transition-state theory on RPBE//r2SCAN+rVV10 run on α-cristobalite SiO2(101) surface with a single-silanol density of 4.9 nm⁻², reaction O-AlMeCl* + H2O → O-AlCl(OH)* + CH4 (co-reactant's ligand exchange; following O-H* + AlMe2Cl → O-AlMeCl* + CH4; the grafted Al is bonded to one O and one OH of the surface), 1.63 nm² cell (remark: r2SCAN+rVV10 missed its lab check on barriers) finished: log10 of the rate constant of crossing the barrier in s⁻¹ (from the adsorbed state, 400 °C) = 3.8
transition-state theory on r2SCAN+rVV10 run on otherwise H-saturated Si(001)(2×1) containing rebonded SB steps, reaction GeH4(g) → GeH3* + H* (dissociative adsorption; GeH3 goes to the Ge atom and H to the Si atom) at two neighbouring rebonded atoms at a step's foot (bare Si and bare Ge), 4.73 nm² cell (remark: this method missed its lab check on barriers) finished: log10 of the rate constant of crossing the barrier in s⁻¹ (from the adsorbed state, 800 °C) = 11.7, log10 of the rate constant of crossing the barrier in s⁻¹ (from the adsorbed state, 1000 °C) = 11.7
transition-state theory on ωB97M-V//r2SCAN+rVV10 run on AlN(10-10) with NH2 on every surface Al and H on every surface N, one per atom, reaction N-H* + N-AlMe2* → (N)2AlMe* + CH4 (later ligand exchange; following N-H* + AlMe3 → N-AlMe2* + CH4; the grafted Al is bonded to one N and one NH2 of the surface), 0.93 nm² cell (remark: r2SCAN+rVV10 missed its lab check on barriers; a higher saddle may lie on the way; a lower path may exist) finished: log10 of the rate constant of crossing the barrier in s⁻¹ (100 °C) = -8.6, log10 of the rate constant of crossing the barrier in s⁻¹ (200 °C) = -4.1, log10 of the rate constant of crossing the barrier in s⁻¹ (300 °C) = -1.1, log10 of the rate constant of crossing the barrier in s⁻¹ (400 °C) = 1.0
transition-state theory on ωB97M-V//r2SCAN+rVV10 run on (111) surface of silicon with one Cl atop every top-layer Si atom, etch step (*Si)3SiCl + H2O(g) + H2O(g) → (*Si)3Si(OH) + HCl(g) + H2O(g) (H2O replacing Cl, with a second H2O as the proton's relay), 1.15 nm² cell (remark: r2SCAN+rVV10 missed its lab check on barriers) finished: log10 of the rate constant of crossing the barrier in s⁻¹ (from the adsorbed state, 25 °C) = -4.5, log10 of the rate constant of crossing the barrier in s⁻¹ (from the adsorbed state, 250 °C) = 1.7, log10 of the rate constant of crossing the barrier in s⁻¹ (from the adsorbed state, 600 °C) = 4.9
transition-state theory on ωB97M-V//r2SCAN+rVV10 run on β-phase Si3N4(0001) with surface group densities of 6.0 nm⁻² (NH2) and 6.0 nm⁻² (NH), reaction N-H* + SiH2Cl2 → N-SiH2Cl* + HCl (first ligand exchange), 1.50 nm² cell (remark: r2SCAN+rVV10 missed its lab check on barriers; the products lie above the transition state; the saddle may be that of another motion) finished: log10 of the rate constant of crossing the barrier in s⁻¹ (from the adsorbed state, 300 °C) = 9.4, log10 of the rate constant of crossing the barrier in s⁻¹ (from the adsorbed state, 400 °C) = 9.8
transition-state theory on rev-vdW-DF2//r2SCAN+rVV10 run on Ir(111) with 5.9 Cl per nm² on its terrace, etch step *IrCl3 + *Cl → IrCl4(g) (the Ir is an adatom, and takes Cl from the terrace), 1.02 nm² cell (remark: not checked against measurements; the products lie above the transition state) finished: log10 of the rate constant of crossing the barrier in s⁻¹ (25 °C) = 4.4, log10 of the rate constant of crossing the barrier in s⁻¹ (250 °C) = 8.0, log10 of the rate constant of crossing the barrier in s⁻¹ (600 °C) = 9.8
transition-state theory on r2SCAN+rVV10 run on H-terminated GaN(0001) apart from the reaction site, reaction GaH(g) + NH2* → NH(GaH2)* (insertion in a surface bond) at a surface Ga atom, H on three top atoms in four, a neighbouring Ga bears H, 1.05 nm² cell (remark: not checked against measurements; the surface rearranged as it relaxed) finished: log10 of the rate constant of crossing the barrier in s⁻¹ (from the adsorbed state, 700 °C) = 0.4, log10 of the rate constant of crossing the barrier in s⁻¹ (from the adsorbed state, 900 °C) = 2.6, log10 of the rate constant of crossing the barrier in s⁻¹ (from the adsorbed state, 1100 °C) = 4.2
transition-state theory on r2SCAN+rVV10 run on clean Si0.75Ge0.25(001)-(2×1) surface, reaction GeH4(g) → GeH3* + H* (dissociative adsorption) at the two atoms of one dimer (bare Si and bare Si), 2.41 nm² cell (remark: this method missed its lab check on barriers; one random arrangement of the alloy) finished: log10 of the rate constant of crossing the barrier in s⁻¹ (from the adsorbed state, 800 °C) = 10.2, log10 of the rate constant of crossing the barrier in s⁻¹ (from the adsorbed state, 1000 °C) = 10.6
transition-state theory on RPBE//r2SCAN+rVV10 run on InN (0001) face covered with adsorbed hydrogen, reaction GaH(g) + H* → GaH2* (insertion in a surface bond) at a surface In atom, H on three top atoms in four, 1.30 nm² cell (remark: not checked against measurements) finished: log10 of the rate constant of crossing the barrier in s⁻¹ (from the adsorbed state, 400 °C) = 5.0, log10 of the rate constant of crossing the barrier in s⁻¹ (from the adsorbed state, 550 °C) = 6.4, log10 of the rate constant of crossing the barrier in s⁻¹ (from the adsorbed state, 700 °C) = 7.4
transition-state theory on r2SCAN+rVV10 run on clean α-Al2O3(0001), ligand transfer O* + BBr3 → O-BBr2* + Br*, which hands Br to a top Al atom (originally bonded to 3 O), 1.37 nm² cell (remark: not checked against measurements) finished: log10 of the rate constant of crossing the barrier in s⁻¹ (from the adsorbed state, 150 °C) = 11.4, log10 of the rate constant of crossing the barrier in s⁻¹ (from the adsorbed state, 250 °C) = 11.7, log10 of the rate constant of crossing the barrier in s⁻¹ (from the adsorbed state, 350 °C) = 11.9